Computed values

CaB2GeO6 [R-3, No. 148] / PET-OMat-S (machine-learned potential) / shear modulus (Hill average) 60.02 GPa / Young's modulus (Hill average) 155.2 GPa / elastic constant C11 300.6 GPa / elastic constant C12 92.08 GPa / elastic constant C13 68.71 GPa / elastic constant C33 145.3 GPa
Co3Cu [P4/mmm, No. 123] / EAM (force field) / shear modulus (Hill average) 61.15 GPa / Young's modulus (Hill average) 162.5 GPa / elastic constant C11 269.8 GPa / elastic constant C12 70.70 GPa / elastic constant C13 136.3 GPa / elastic constant C33 198.1 GPa
MgHg2ZnS4 [P3m1, No. 156] / PET-OMAD-S (machine-learned potential) / shear modulus (Hill average) 17.25 GPa / Young's modulus (Hill average) 47.27 GPa / elastic constant C11 82.73 GPa / elastic constant C12 51.33 GPa / elastic constant C13 44.40 GPa / elastic constant C33 102.8 GPa
Cr3FeAl4 [P4/mmm, No. 123] / PET-OMat-S (machine-learned potential) (remark: not the ground state) / shear modulus (Hill average) 78.01 GPa / Young's modulus (Hill average) 193.2 GPa / elastic constant C11 187.5 GPa / elastic constant C12 88.86 GPa / elastic constant C13 96.09 GPa / elastic constant C33 172.0 GPa
HfNiSi [P4/nmm] / PET-OMat-S (machine-learned potential) / shear modulus (Hill average) 86.26 GPa / Young's modulus (Hill average) 220.3 GPa / elastic constant C11 233.1 GPa / elastic constant C12 107.1 GPa / elastic constant C13 133.8 GPa / elastic constant C33 278.4 GPa
K2NaRbAg2Bi2 [Pm, No. 6] / PET-OMat-S (machine-learned potential) / shear modulus (Hill average) 6.40 GPa / Young's modulus (Hill average) 16.78 GPa / highest zone-centre vibration of the computed cell 155.9 cm⁻¹ / energy of mixing from K3RbAg2Bi2 and Na3RbAg2Bi2 in the Pm structure 4.274 meV/atom / Poisson's ratio (Hill average) 0.311 / longitudinal speed of sound in a polycrystal 2.230 km/s
Lu2CrO6 [I-42m, No. 121] / PET-MAD-S 1.6 (machine-learned potential) / shear modulus (Hill average) 41.51 GPa / Young's modulus (Hill average) 113.0 GPa / elastic constant C11 183.6 GPa / elastic constant C12 116.3 GPa / elastic constant C13 100.8 GPa / elastic constant C33 221.8 GPa
InAl4Sb2P3 [Cm, No. 8] / SevenNet-l3i5 (machine-learned potential) / shear modulus (Hill average) 30.09 GPa / Young's modulus (Hill average) 77.51 GPa / highest zone-centre vibration of the computed cell 387.5 cm⁻¹ / energy of mixing from InAl4Sb5 and InAl4P5 in the Cm structure 42.71 meV/atom / Poisson's ratio (Hill average) 0.288 / Vickers hardness (empirical estimate) 4.543 GPa
SnSi2Ge3 [Imm2, No. 44] / PBEsol / shear modulus (Hill average) 46.99 GPa / Young's modulus (Hill average) 115.2 GPa / Poisson's ratio (Hill average) 0.225 / Vickers hardness (empirical estimate) 7.096 GPa / longitudinal speed of sound in a polycrystal 5.340 km/s
Ga4Ge4TeS3 [Pm] / rVV10 / shear modulus (Hill average) 19.43 GPa / Young's modulus (Hill average) 49.24 GPa / highest zone-centre vibration of the computed cell 292.8 cm⁻¹ / energy of mixing from GaGeTe and GaGeS in the R-3m structure 8.368 meV/atom / Poisson's ratio (Hill average) 0.267
BaSrS2O8 [R-3, No. 148] / MACE-MPA-0+D3(BJ) (machine-learned potential) / shear modulus (Hill average) 22.12 GPa / Young's modulus (Hill average) 56.73 GPa / elastic constant C11 78.03 GPa / elastic constant C12 35.03 GPa / elastic constant C13 33.34 GPa / elastic constant C33 46.70 GPa
Sm3CoSn [Pm-3m, No. 221] / PET-OMat-S (machine-learned potential) / shear modulus (Hill average) 20.83 GPa / Young's modulus (Hill average) 54.66 GPa / elastic constant C11 74.56 GPa / elastic constant C12 35.48 GPa / elastic constant C44 21.74 GPa / Poisson's ratio (Hill average) 0.312
Sr3BrCl5 [Amm2, No. 38] / PBEsol / shear modulus (Hill average) 13.63 GPa / Young's modulus (Hill average) 35.12 GPa / Poisson's ratio (Hill average) 0.288 / longitudinal speed of sound in a polycrystal 3.537 km/s / transverse speed of sound in a polycrystal 1.929 km/s
ZrZnGe2 [P4/nmm, No. 129] / PBEsol / shear modulus (Hill average) 70.81 GPa / Young's modulus (Hill average) 176.8 GPa / elastic constant C11 209.9 GPa / elastic constant C12 79.36 GPa / elastic constant C13 79.77 GPa / elastic constant C33 162.7 GPa
GaSeF [P2_1/m, No. 11] / SevenNet-0+D3(BJ) (machine-learned potential) / shear modulus (Hill average) 10.00 GPa / Young's modulus (Hill average) 25.38 GPa / Poisson's ratio (Hill average) 0.269
KNaMg2Ge4O10F2 [C2/m, No. 12] / PBEsol / shear modulus (Hill average) 24.36 GPa / Young's modulus (Hill average) 62.17 GPa / Poisson's ratio (Hill average) 0.276 / longitudinal speed of sound in a polycrystal 4.630 km/s / transverse speed of sound in a polycrystal 2.576 km/s
Cd2Sn3O8 [C2/m, No. 12] / SevenNet-0 (machine-learned potential) / shear modulus (Hill average) 29.05 GPa / Young's modulus (Hill average) 79.39 GPa / Poisson's ratio (Hill average) 0.367 / longitudinal speed of sound in a polycrystal 4.654 km/s / transverse speed of sound in a polycrystal 2.136 km/s / elastic Debye temperature 295.8 K
Ba2ZrGeO6 [Fm-3m, No. 225] / PET-OMAD-S (machine-learned potential) / shear modulus (Hill average) 97.89 GPa / Young's modulus (Hill average) 244.5 GPa / elastic constant C11 275.2 GPa / elastic constant C12 105.8 GPa / elastic constant C44 107.8 GPa / Poisson's ratio (Hill average) 0.249
CsKSe [R-3m, No. 166] / PBEsol / shear modulus (Hill average) 6.72 GPa / Young's modulus (Hill average) 17.49 GPa / Poisson's ratio (Hill average) 0.301 / longitudinal speed of sound in a polycrystal 2.678 km/s / transverse speed of sound in a polycrystal 1.428 km/s
CaNiSi2 [R-3m, No. 166] / MACE-MPA-0 (machine-learned potential) / shear modulus (Hill average) 56.71 GPa / Young's modulus (Hill average) 142.7 GPa / elastic constant C11 225.1 GPa / elastic constant C12 76.80 GPa / elastic constant C13 42.73 GPa / elastic constant C33 142.2 GPa
ScAl2B2N5 [Imm2, No. 44] / PET-OMat-S (machine-learned potential) / shear modulus (Hill average) 87.81 GPa / Young's modulus (Hill average) 231.8 GPa / Poisson's ratio (Hill average) 0.320 / longitudinal speed of sound in a polycrystal 9.832 km/s / transverse speed of sound in a polycrystal 5.062 km/s / elastic Debye temperature 804.4 K
RbBrCl2 [R-3m, No. 166] / PET-MAD-S 1.6 (machine-learned potential) / shear modulus (Hill average) 6.40 GPa / Young's modulus (Hill average) 16.56 GPa / elastic constant C11 22.67 GPa / elastic constant C12 10.88 GPa / elastic constant C13 4.88 GPa / elastic constant C33 34.01 GPa
TiCrSi3C5 [P3m1] / PBEsol / shear modulus (Hill average) 86.72 GPa / Young's modulus (Hill average) 227.6 GPa / elastic constant C11 376.4 GPa / elastic constant C12 125.7 GPa / elastic constant C13 109.1 GPa / elastic constant C33 374.5 GPa
MgZnTl2F6 [Fm-3m] / PET-MAD-S 1.6 (machine-learned potential) / shear modulus (Hill average) 36.64 GPa / Young's modulus (Hill average) 95.10 GPa / highest zone-centre vibration of the computed cell 463.0 cm⁻¹ / Poisson's ratio (Hill average) 0.298 / longitudinal speed of sound in a polycrystal 4.143 km/s / transverse speed of sound in a polycrystal 2.223 km/s
Co2RhNi3Mg6 [Immm] / SevenNet-l3i5 (machine-learned potential) / shear modulus (Hill average) 32.28 GPa / Young's modulus (Hill average) 87.42 GPa / Poisson's ratio (Hill average) 0.354 / longitudinal speed of sound in a polycrystal 5.211 km/s / transverse speed of sound in a polycrystal 2.477 km/s / elastic Debye temperature 342.0 K
HfZrAsP [P6_3mc, No. 186] / PET-OMat-S (machine-learned potential) / shear modulus (Hill average) 79.65 GPa / Young's modulus (Hill average) 199.1 GPa / elastic constant C11 205.5 GPa / elastic constant C12 82.60 GPa / elastic constant C13 98.28 GPa / elastic constant C33 227.1 GPa
distrontium silicate (Sr2SiO4) [P2_1/m, No. 11] / PBEsol / shear modulus (Hill average) 26.18 GPa / Young's modulus (Hill average) 69.36 GPa / Poisson's ratio (Hill average) 0.325 / longitudinal speed of sound in a polycrystal 4.819 km/s / transverse speed of sound in a polycrystal 2.454 km/s
Cu2MgSiSeSTe2 [Cm, No. 8] / MACE-MPA-0 (machine-learned potential) / shear modulus (Hill average) 18.86 GPa / Young's modulus (Hill average) 50.38 GPa / highest zone-centre vibration of the computed cell 385.6 cm⁻¹ / energy of mixing from Cu2MgSiSe2Te2 and Cu2MgSiS2Te2 in the Fmm2 structure -0.894 meV/atom / Poisson's ratio (Hill average) 0.336 / longitudinal speed of sound in a polycrystal 4.053 km/s
ScNb2B6 [P6/mmm, No. 191] / PET-OMat-S (machine-learned potential) / shear modulus (Hill average) 222.0 GPa / Young's modulus (Hill average) 507.9 GPa / elastic constant C11 562.9 GPa / elastic constant C12 45.78 GPa / elastic constant C13 134.3 GPa / elastic constant C33 391.4 GPa
In5GaP4Sb2 [P3m1, No. 156] / PET-MAD-S 1.6 (machine-learned potential) / shear modulus (Hill average) 26.73 GPa / Young's modulus (Hill average) 69.24 GPa / elastic constant C11 92.60 GPa / elastic constant C12 37.16 GPa / elastic constant C13 33.53 GPa / elastic constant C33 114.7 GPa
Sc3Mn2Zn [P4/mmm, No. 123] / r²SCAN (remark: doubtful) / shear modulus (Hill average) 42.77 GPa / Young's modulus (Hill average) 105.7 GPa / elastic constant C11 100.6 GPa / elastic constant C12 51.56 GPa / elastic constant C13 47.71 GPa / elastic constant C33 103.3 GPa
BeCd2Zn2Se5 [Imm2] / PET-MAD-S 1.6 (machine-learned potential) / shear modulus (Hill average) 25.12 GPa / Young's modulus (Hill average) 65.80 GPa / Poisson's ratio (Hill average) 0.310 / longitudinal speed of sound in a polycrystal 4.146 km/s / transverse speed of sound in a polycrystal 2.176 km/s / elastic Debye temperature 252.0 K